r²SCAN predicts that InGaZnO4 (R3m) with Sc on 11.1% of the In sites (1.4×10²¹ cm⁻³) (crystal with Ga and Zn in separate layers, periodic array of neutral dopants, at the undoped r2SCAN lattice) (remark: not checked against measurements) has an average relative lattice constant change expected on relaxing the supercell of -0.093 %, a strain along the c axis if the cell were allowed to relax of -0.078 %, an in-plane lattice strain (⊥ c) on relaxing the cell of -0.100 %, a Δa/a per unit doping concentration of -0.68 Å³ and a calculated lattice-strain contribution to the doping-induced band gap change of 0.010 eV. r²SCAN predicts that Sn on the Co site at the CSL interface between Si-terminated CoSi2(111) and β-Si3N4(0001) (area per solute 0.49 nm², supercell with 4:1 surface cells, rotation angle 0°, in-plane strains in Si3N4 of -1.2% and -1.2%) (remark: this method missed its lab check; an idealized interface, with no sites tried inside the Si3N4; depends on the coverage, as the cell is narrow; the fracture surfaces are metastable) has a Rice-Wang change in work of separation per solute atom, solute on the CoSi2 fracture surface (negative if embrittling) of -1.35 eV and a change in ideal work of separation per unit area on solute segregation, solute remaining on the CoSi2 surface of -0.44 J m⁻².